compound; space group; method; result
RbRhH4; P-1; r²SCAN + SOC; "valence-band spin-splitting energy 0.00 meV; valence-band spin-splitting constant 0.00 eV Å; SOC-induced conduction-band spin splitting 0.00 meV; spin-splitting parameter α of the conduction band 0.00 eV Å"
Ag1 Br8 K4 Rb3; C2/m, #12; r²SCAN + SOC; "valence-band spin-splitting energy 0.00 meV; valence-band spin-splitting constant 0.00 eV Å; SOC-induced conduction-band spin splitting 0.00 meV; spin-splitting parameter α of the conduction band 0.00 eV Å"
Fr2 S1 Se2 V1; C2/m, #12; r²SCAN + SOC; "valence-band spin-splitting energy 0.00 meV; valence-band spin-splitting constant 0.00 eV Å; SOC-induced conduction-band spin splitting 0.00 meV; spin-splitting parameter α of the conduction band 0.00 eV Å"
Cl3 Cs2 K5 O2; I4/mmm, #139; r²SCAN + SOC; "valence-band spin-splitting energy 0.00 meV; valence-band spin-splitting constant 0.00 eV Å; SOC-induced conduction-band spin splitting 0.00 meV; spin-splitting parameter α of the conduction band 0.00 eV Å"
FrBr2; I4/mmm; r²SCAN + SOC; "valence-band spin-splitting energy 0.00 meV; valence-band spin-splitting constant 0.00 eV Å; SOC-induced conduction-band spin splitting 0.00 meV; spin-splitting parameter α of the conduction band 0.00 eV Å"
CeThN3H; P3m1; r²SCAN + SOC; "valence-band spin-splitting energy 39 meV; SOC-induced conduction-band spin splitting 36 meV"
Cs3Sb2Br6Cl3; P-3m1; r²SCAN + SOC; "valence-band spin-splitting energy 0.00 meV; valence-band spin-splitting constant 0.00 eV Å; SOC-induced conduction-band spin splitting 0.00 meV; spin-splitting parameter α of the conduction band 0.00 eV Å"
C14H28Al4B2Br14N4; P-1, #2; r²SCAN + SOC; "valence-band spin-splitting energy 0.00 meV; valence-band spin-splitting constant 0.00 eV Å; SOC-induced conduction-band spin splitting 0.00 meV; spin-splitting parameter α of the conduction band 0.00 eV Å"
Be1 Cl4 K1 Li1; P2_1/m, #11; r²SCAN + SOC; "valence-band spin-splitting energy 0.00 meV; valence-band spin-splitting constant 0.00 eV Å; SOC-induced conduction-band spin splitting 0.00 meV; spin-splitting parameter α of the conduction band 0.00 eV Å"
O4 Sb1 Sc1; C2/c, #15; r²SCAN + SOC; "valence-band spin-splitting energy 0.00 meV; valence-band spin-splitting constant 0.00 eV Å; SOC-induced conduction-band spin splitting 0.00 meV; spin-splitting parameter α of the conduction band 0.00 eV Å"
Ag1 F1 Sr1 Te1; P4/nmm, #129; r²SCAN + SOC; "valence-band spin-splitting energy 0.00 meV; valence-band spin-splitting constant 0.00 eV Å; SOC-induced conduction-band spin splitting 0.00 meV; spin-splitting parameter α of the conduction band 0.00 eV Å"
Li5 O5 Ta1; C2/m, #12; r²SCAN + SOC; "valence-band spin-splitting energy 0.00 meV; valence-band spin-splitting constant 0.00 eV Å; SOC-induced conduction-band spin splitting 0.00 meV; spin-splitting parameter α of the conduction band 0.00 eV Å"
O8 Ti3 Zn2; P6_3mc, #186; r²SCAN + SOC; "valence-band spin-splitting energy 0.00 meV; SOC-induced conduction-band spin splitting 0.00 meV"
C14H20N2O2; P2_1/c, #14; r²SCAN + SOC; "valence-band spin-splitting energy 0.00 meV; valence-band spin-splitting constant 0.00 eV Å; SOC-induced conduction-band spin splitting 0.00 meV; spin-splitting parameter α of the conduction band 0.00 eV Å"
C16H11NO; P-1, #2; r²SCAN + SOC; "valence-band spin-splitting energy 0.00 meV; valence-band spin-splitting constant 0.00 eV Å; SOC-induced conduction-band spin splitting 0.00 meV; spin-splitting parameter α of the conduction band 0.00 eV Å"
C3H6BrLiN2; P2_1/c, #14; r²SCAN + SOC; "valence-band spin-splitting energy 0.00 meV; valence-band spin-splitting constant 0.00 eV Å; SOC-induced conduction-band spin splitting 0.00 meV; spin-splitting parameter α of the conduction band 0.00 eV Å"
Mg1 Sb1; Pbca, #61; r²SCAN + SOC; "valence-band spin-splitting energy 0.00 meV; valence-band spin-splitting constant 0.00 eV Å; SOC-induced conduction-band spin splitting 0.00 meV; spin-splitting parameter α of the conduction band 0.00 eV Å"
Br4 K1 Li1 Rb2; Imma, #74; r²SCAN + SOC; "valence-band spin-splitting energy 0.00 meV; valence-band spin-splitting constant 0.00 eV Å; SOC-induced conduction-band spin splitting 0.00 meV; spin-splitting parameter α of the conduction band 0.00 eV Å"
Ba1 Bi2 O4; C2/m, #12; r²SCAN + SOC; "valence-band spin-splitting energy 0.00 meV; valence-band spin-splitting constant 0.00 eV Å; SOC-induced conduction-band spin splitting 0.00 meV; spin-splitting parameter α of the conduction band 0.00 eV Å"
MgZn3(CO3)4; R-3; r²SCAN + SOC; "valence-band spin-splitting energy 0.00 meV; valence-band spin-splitting constant 0.00 eV Å; SOC-induced conduction-band spin splitting 0.00 meV; spin-splitting parameter α of the conduction band 0.00 eV Å"
C6H9IS3; P-1, #2; r²SCAN + SOC; "valence-band spin-splitting energy 0.00 meV; valence-band spin-splitting constant 0.00 eV Å; SOC-induced conduction-band spin splitting 0.00 meV; spin-splitting parameter α of the conduction band 0.00 eV Å"
C12H19O4P; P2_1, #4; r²SCAN + SOC; "valence-band spin-splitting energy 0.00 meV; SOC-induced conduction-band spin splitting 0.00 meV"
Cs1 La1 Se3 Sn1; P2_1/m, #11; r²SCAN + SOC; "valence-band spin-splitting energy 0.00 meV; valence-band spin-splitting constant 0.00 eV Å; SOC-induced conduction-band spin splitting 0.00 meV; spin-splitting parameter α of the conduction band 0.00 eV Å"
Cl6 In1 Sc1 Sr1; P-31c, #163; r²SCAN + SOC; "valence-band spin-splitting energy 0.00 meV; valence-band spin-splitting constant 0.00 eV Å; SOC-induced conduction-band spin splitting 0.00 meV; spin-splitting parameter α of the conduction band 0.00 eV Å"